Computed values

When the P–Ga complex (P_Si–Ga_Si) in α-quartz SiO₂ (P3₂21) (charge -1, spin 1/2, about C1 symmetry, nucleus: O with 1 P at 1.54 Å and 1 Ga at 1.83 Å, 1.54 Å from the atom with the most spin) is calculated with r2SCAN on HSE06 geometries (remark: this charge is never the stable one), the electric quadrupole interaction constant eQV_zz/h of O-17 is -6.99 MHz and the ∫(ρ↑ − ρ↓) dV over the atom's Voronoi cell is 0.034 electrons.